According to GGA-PBE, CuGaS2 in I-42d (on the lattice of CuGaSe2) has an average nearest-neighbor distance ⟨d_NN⟩ of 2.450 Å and an average S-site bond length (4 nearest neighbors) of 2.457 Å. At the LDA level, trigonal scandium aluminum oxide ScAl3O6 in P-3m1 (under 12 GPa pressure) shows an effective mass of electrons of 1.82 m_e. At the rev-vdW-DF2 level, hexagonal tungsten rhenium sulfide WReS4 in P-6m2 (under 4.5 GPa pressure) shows a near-Fermi-level density of states (DOS, window half-width ≈ 0.2 eV) of 0.528 states/eV per atom and a maximum site-projected spin moment of 0.000 μ_B. According to PBE+D3(BJ), hexagonal ordered W0.5Mo0.5S2 in P-6m2 ([1-100] axis strained by +2%, remaining dimensions unchanged) (remark: without LO-TO splitting) has a top zone-centre optical mode of 462 cm-1. According to GGA-PBE, a two-dimensional (2D) nanosheet of Sn2Si4As3P3 has a computed energy band gap of 1.60 eV. At the HSE level, a two-dimensional (2D) nanosheet of ordered SnS0.5Se0.5 shows a computed energy band gap of 1.38 eV. According to PBE+D4, monoclinic MgZnAs2O7 in C2 (33% unlike-species pairs, C2 ordering) has a directional harmonic mean hole mass ⟨1/m_h*⟩⁻¹ of 3.454 m_e. According to GGA-PBEsol, a two-dimensional (2D) nanosheet of ordered In0.75Ga0.25Se (+4% in-plane biaxial strain) has a computed min. direct gap of 1.088 eV. At the PET-OMAD-S (machine-learned potential) level, orthorhombic ZrNbSiGe in Pmm2 shows a modulus of rigidity (Hill average) of 43.36 GPa, a Young's modulus (Voigt–Reuss–Hill average) of 117.1 GPa, a Poisson's ratio (Voigt–Reuss–Hill average) of 0.351, an isotropic aggregate V_P of 5.234 km s⁻¹, a speed of sound (shear waves, polycrystal) of 2.510 km s⁻¹ and a Debye temperature derived from elastic moduli of 325.6 K. At the GGA-PBE level, Ba2MnHgS4 in P4/mmm (spins alternating (001) planes) (remark: doubtful) shows a near-Fermi-level density of states (DOS, window half-width ≈ 0.4 eV) of 0.242 states/eV per atom. At the GGA-PBE level, tetragonal lanthanum lutetium aluminum oxide LaLuAl2O6 in P4/mmm (under 1.5 GPa pressure) (remark: doubtful) shows a directional harmonic mean hole mass ⟨1/m_h*⟩⁻¹ of 0.885 m_e. According to PBE+D3, rhombohedral LiNaClBr in R3m (biaxially strained by +1.5% in the (0001) plane) has an atomic volume of 21.7 Å³/atom. At the GGA-PBE level, Ga2AlBAs4 in Pm (at 6 GPa) shows a longest B bond length in the first coordination shell of 2.186 Å and a ΔV/V of -6.732 %. According to PBEsol+D3, rhombohedral LiSbS2 in R-3m has an atomic volume of 19.6 Å³/atom. At the r²SCAN level, a two-dimensional (2D) nanosheet of boron nitride (+1.6% in-plane biaxial strain) shows an E_vac − E_CBM of 0.82 eV. At the SevenNet-0 (machine-learned potential) level, cubic intermetallic MgLi2 in Fd-3m (remark: without LO-TO splitting) shows a top zone-centre optical mode of 464 cm-1.